DFT results

α-gallium sesquioxide, Mn replacing Ga by HSE06 (remark: this method missed its lab check) => q_min (lowest stable charge state) -1 e
3R-indium(II) selenide, interstitial W atom by HSE06 (remark: a lower state may be missing; a charge may not be stable; a further charge may be stable; this method missed its lab check) => q_min (lowest stable charge state) -1 e
4H-carborundum, K replacing C, site 2b, first coordination shell 4 × Si, average site–Si distance 1.88 Å by HSE06 => q_min (lowest stable charge state) -2 e
WO3 (space group P21/c), Ru on W's site by HSE06 (remark: a charge may not be stable; a lower state may be missing) => q_min (lowest stable charge state) -4 e
zinc-blende aluminium antimonide, interstitial Ti atom by r2SCAN+rVV10 with HSE06 band edges (remark: a lower state may be missing) => q_min (lowest stable charge state) 0.00 e
monoclinic zirconium(IV) oxide (space group P2_1/c), W replacing Zr by DD-RSH-CAM (remark: a charge may not be stable) => q_min (lowest stable charge state) -2 e
hexagonal boron nitride, Ni replacing B by HSE06 (remark: a charge may not be stable; this method missed its lab check) => q_min (lowest stable charge state) -2 e
IGZO (space group R3m), interstitial Ti atom by r2SCAN with HSE06 band edges (remark: a lower state may be missing; a further charge may be stable) => q_min (lowest stable charge state) 2 e
zinc-blende indium monophosphide (space group F-43m), Mo replacing In by r2SCAN+rVV10 with HSE06 band edges (remark: a charge may not be stable) => q_min (lowest stable charge state) -1 e
3R-moly disulfide, As replacing Mo by r2SCAN+rVV10 with HSE06 band edges (remark: a charge may not be stable; this method missed its lab check) => q_min (lowest stable charge state) -2 e
α-quartz silicon(IV) oxide (space group P3_221), Bi replacing Si by HSE06 (remark: a charge may not be stable; a further charge may be stable; this method missed its lab check) => q_min (lowest stable charge state) -3 e
2H-molybdenum(IV) telluride, Si replacing Mo by HSE06 (remark: a charge may not be stable) => q_min (lowest stable charge state) -2 e
2H-tungsten(IV) selenide (space group P6_3/mmc), Hf replacing W by DD-RSH-CAM => q_min (lowest stable charge state) -2 e
zircon-type hafnium(IV) silicate, interstitial Ru atom by HSE06 (remark: a lower state may be missing; the carriers may be the host's own; a charge may not be stable; this method missed its lab check) => q_min (lowest stable charge state) -4 e
Al7 Ga1 N8 (space group Cm), interstitial W atom, ordered phase of the alloy by DD-RSH-CAM (remark: a lower state may be missing; a charge may not be stable; a further charge may be stable; this method missed its lab check) => q_min (lowest stable charge state) -2 e
tetragonal barium metatitanate, Co replacing Ti by HSE06 (remark: the perfect host is probably unstable at 0 K; a charge may not be stable; this method missed its lab check) => q_min (lowest stable charge state) -3 e
α-aluminum(III) oxide, Rh replacing Al by HSE06 (remark: a further charge may be stable) => q_min (lowest stable charge state) -4 e
wurtzite cadmium monosulfide, C replacing S by HSE06 (remark: a charge may not be stable; a further charge may be stable) => q_min (lowest stable charge state) -2 e
zinc-blende GeSi, I replacing Ge by HSE06 (remark: a charge may not be stable) => q_min (lowest stable charge state) -1 e
zinc-blende gallium(III) antimonide (space group F-43m), H replacing Sb by r2SCAN+rVV10 with HSE06 band edges (remark: a further charge may be stable) => q_min (lowest stable charge state) -2 e
B-ditantalum pentoxide (space group C2/c), Ag replacing Ta by DD-RSH-CAM (remark: a further charge may be stable) => q_min (lowest stable charge state) -4 e
diamond-cubic germanium, substitutional Pd by HSE06 (remark: a further charge may be stable; a charge may not be stable; this method missed its lab check) => q_min (lowest stable charge state) -2 e
HfZrO4 (space group Cmmm), La on Hf's site by HSE06 (remark: a lower state may be missing; a further charge may be stable; not checked against measurements) => q_min (lowest stable charge state) -1 e
diamond (carbon), substitutional Cd by r2SCAN with HSE06 band edges => q_min (lowest stable charge state) -2 e
Al7 B1 N8 (space group Cm), interstitial Cl atom, ordered phase of the alloy by r2SCAN with HSE06 band edges (remark: a lower state may be missing) => q_min (lowest stable charge state) -1 e
zircon (ZrSiO4), In replacing Zr by DD-RSH-CAM (remark: a lower state may be missing; a further charge may be stable; this method missed its lab check) => q_min (lowest stable charge state) -1 e
tungstenite (tungsten(IV) sulfide) (space group P6_3/mmc), Sn replacing W by HSE06 => q_min (lowest stable charge state) -2 e
cubic boron monoarsenide (space group F-43m), interstitial Ti atom by HSE06 (remark: a lower state may be missing; this method missed its lab check) => q_min (lowest stable charge state) -1 e
α-diarsenic triselenide, interstitial Ta atom by DD-RSH-CAM (remark: a lower state may be missing; a charge may not be stable; a further charge may be stable; this method missed its lab check) => q_min (lowest stable charge state) -2 e
α-AlF3 (space group R-3c), Mg on Al's site by DD-RSH-CAM (remark: a lower state may be missing; a further charge may be stable; this method missed its lab check) => q_min (lowest stable charge state) -1 e
CaF2 (space group Fm-3m), interstitial W by DD-RSH-CAM (remark: a lower state may be missing; a further charge may be stable; this method missed its lab check) => q_min (lowest stable charge state) 0.00 e
cubic Y2O3 (space group Ia-3), interstitial Ag by DD-RSH-CAM (remark: a lower state may be missing; the guest may have taken a host atom's site; the carriers may be the host's own; a further charge may be stable; this method missed its lab check) => q_min (lowest stable charge state) -1 e